DFT results

When Ca2MnWO6 in R3 is calculated with r2SCAN+U, the bandgap pressure coefficient αP is -61.6 meV/GPa, the calculated derivative of the band gap with respect to ln V is 7.22 eV, the calculated volume deformation potential of the minimum direct band gap is 6.92 eV, the normalized volume derivative of the magnetic moment, (V/M)(dM/dV) is 0.11 and the bulk modulus (K) is 117 GPa.
When CaIrGe in P2_1/c, no. 14 is calculated with r2SCAN, the mean Bader basin volume V_Bader of Ca is 13.3 Å³, the mean Bader basin volume V_Bader of Ir is 26.7 Å³ and the mean Bader basin volume V_Bader of Ge is 19.8 Å³.
We ran r2SCAN on RbNb(AsO4)2 in C2/m, no. 12 and found that its shortest As–O bond length is 1.62 Å, its shortest Nb–O bond length is 1.94 Å and its shortest Rb–O bond length is 2.98 Å.
We ran r2SCAN on Zr2IrAl8 in P4/mmm, no. 123 and found that its average partial charge on zirconium by Bader partitioning is 0.92 e, its average partial charge on iridium by Bader partitioning is -5.18 e and its average partial charge on aluminum by Bader partitioning is 0.42 e.
We ran r2SCAN+U on Sr8MnFe7O24 in Pm-3m, no. 221 and found that its shortest Fe–O bond length is 1.90 Å, its shortest Mn–O bond length is 1.92 Å and its shortest Sr–O bond length is 2.71 Å.
We ran r2SCAN on La3AlVS7 in P6_3, no. 173 and found that its modulus of rigidity is 30.0 GPa, its Young modulus is 77.1 GPa, its Poisson's ratio ν is 0.28, its D_calc is 4.33 g cm⁻³, its bulk modulus (K) is 58.2 GPa and its universal elastic anisotropy (AU) is 1.1.
When Na2SrPuO4 in P2/m, no. 10 is calculated with r2SCAN, the ΔHf is -2.7 eV/atom.
We ran r2SCAN on BaMgPt2Sn in I-4m2, no. 119 and found that its spectral reflectance R(λ) at 450 nm is 40 %, its spectral reflectance R(λ) at 550 nm is 48 %, its spectral reflectance R(λ) at 633 nm is 57 % and its spectral reflectance R(λ) at 650 nm is 58 %.
We ran r2SCAN+rVV10 on K(H2S)(SH) in Cmc2_1, no. 36 and found that its electron effective mass parallel to the layers is 0.85 m_e, its electron DOS effective mass is 2.5 m_e, its Nc at room temperature is 1e+20 cm⁻³, its gap to the next-higher conduction band is 0.00 eV, its effective mass of holes is 3.2 m_e and its hole effective mass parallel to the layers is 2.2 m_e.
When Mn4GeS8 in F222, no. 22 is calculated with r2SCAN, the K0 is 26 GPa.
We ran r2SCAN on Ba2RhPtIn4 in Amm2, no. 38 and found that its unscreened plasma energy of the conduction electrons is 3.71 eV, its unscreened plasma energy (minimum over polarisation directions) is 3.36 eV, its lowest-energy plasmon is 10.53 eV, its −ε′/ε″ (633 nm) is 0.17, its percentage of solar radiation absorbed by an opaque slab is 43 % and its T_lum (film thickness 10 nm) is 34 %.
When NiPdGaF6 in C2/c, no. 15 is calculated with r2SCAN+U, the K0 is 56 GPa.
When CoWTeO6 in P21212 is calculated with r2SCAN+U+rVV10, the modulus of rigidity is 35.0 GPa, the Young modulus is 90.8 GPa, the Poisson's ratio ν is 0.30, the D_calc is 6.72 g cm⁻³, the bulk modulus (K) is 68.8 GPa and the universal elastic anisotropy (AU) is 1.6.
We ran r2SCAN on Y4RhInGe4 in C2/m and found that its average partial charge on yttrium by Bader partitioning is 1.59 e, its average partial charge on rhodium by Bader partitioning is -1.03 e, its average partial charge on indium by Bader partitioning is -0.45 e and its average partial charge on germanium by Bader partitioning is -1.22 e.
We ran r2SCAN on Sr2CuS3 in Immm, no. 71 and found that its Cu 3d orbital occupancy per atom is 9.5, its Cu 3d-band center vs. EF (occupied states) is -3.02 eV, its S 3p orbital occupancy per atom is 5.2 and its S 3p-band center vs. EF (occupied states) is -2.61 eV.
We ran r2SCAN+U on Fr3MnF6 in I4/mmm, no. 139 and found that its net magnetic moment μ is 0.4 Bohr magnetons per atom.